We ran HSE06 on v(As) in triclinic Ag₂VO₂(AsO₄) (P-1) (remark: further charges may be stable) and found that its (2−/4−) transition level above the valence band is 2.00 eV and its (2−/4−) transition level below the conduction band is 0.91 eV. We ran r2SCAN on trigonal Ag₂InGaO₄(10-10) (P-3m1) (outermost layer AgO₂, subsurface InGa, from the bulk band edges) and found that its valence band maximum below the vacuum level is 5.82 eV. When orthorhombic Pd₅Al₃(010) (Pbam) (outermost layer Pd, subsurface Al) is calculated with r2SCAN, the outward displacement of the outermost Pd atoms relative to the slab centre is -0.16 Å. When a randomly mixed alloy of V₀.₂₅Ge₀.₇₅O₂ (P4₂/mnm) is calculated with r²SCAN+U, the ΔEf is -2.05 eV per atom. When a randomly mixed alloy of Ca₀.₃₇₅La₀.₆₂₅VO₃ (Pnma) is calculated with r²SCAN+U, the average magnitude of the local V spin moment (atomic spheres) is 1.21 Bohr magnetons. We ran PBE0 on W(Hf) in orthorhombic HfO₂ (Pca2₁) (remark: some electrons of W_Hf(-6) may be the host's own; W_Hf(-6) may not be converged; the host may rearrange around W_Hf(-6)) and found that its metastable (5−/6−) transition level above the valence band is 6.18 eV. We ran r²SCAN+rVV10 on tetragonal GdBiCuO₄ (I4mm) and found that its minimum Cu–O interatomic distance is 1.94 Å, its minimum Bi–O interatomic distance is 2.24 Å and its minimum Gd–O interatomic distance is 2.37 Å. We ran HSE06 on monazite-type CePO₄(001) (outermost layer O, subsurface 2 O, from the bulk band edges) and found that its valence band maximum below the vacuum level is 6.74 eV. We ran r2SCAN on a randomly mixed alloy of Lu₀.₅Sc₀.₅Ag₄ (I4/m) and found that its ΔH_mix is 1.2 meV per atom, its symmetric Margules parameter W is 0.023 eV per shared site, its theoretical density is 9.89 g cm⁻³ and its excess volume over the linear Vegard interpolation between end members is 0.0 %. We ran HSE06 on the Hᵢ–F(O) complex in α-Al₂O₃ (R-3c) (remark: a lower state of F_O–H_i(+3) may be missing) and found that its (3+/2+) triple donor level above the valence band is 0.12 eV and its (3+/2+) triple donor level below the conduction band is 7.99 eV. We ran r²SCAN+U on monoclinic Ba₅Co₅O₁₄(100) (C2) (outermost layer Ba₂CoO₂, subsurface O) and found that its γ_surf is 0.79 J/m². We ran r²SCAN with HSE06 band edges on Eu(Ca) in trigonal Sr₂CaO₃ (P-3m1) and found that its no-phonon line energy for hole trapping by the defect in charge state 0 is 3.12 eV, its E_rel (h⁺ capture at q = 0) is 0.96 eV, its avg. phonon energy (h⁺ capture at q = 0) is 50 meV, its lower bound on the Huang–Rhys factor S for hole capture in charge state 0 is 19.1, its classical barrier height Eb for nonradiative h⁺ capture at q = 0 is 1.20 eV and its luminescence peak if a centre of charge 0 captures a hole radiatively is 2.15 eV. We ran r²SCAN+rVV10 with HSE06 band edges on W(S) in 3R-WS₂ (3a site (0, 0, 0.42), most favorable growth conditions for the defect) (remark: further charges may be stable) and found that its defect formation enthalpy with the Fermi energy at midgap is 5.05 eV. When hexagonal Mn₃Ga(10-11) (outermost layer 2 Mn, subsurface MnGa) is calculated with r2SCAN, the outward displacement of the outermost Mn atoms relative to the slab centre is -0.12 Å. When monoclinic Mg₅CoO₆(131) (C2/m) (outermost layer Mg₅CoO₆, subsurface Mg₅CoO₆, from the bulk band edges) is calculated with HSE06, the electron affinity χ is 0.57 eV. When tetragonal ZnBe₃O₄(103) (I-42m) (outermost layer a half-occupied layer of O, subsurface Zn, from the bulk band edges) is calculated with HSE06, the valence band maximum below the vacuum level is 7.57 eV.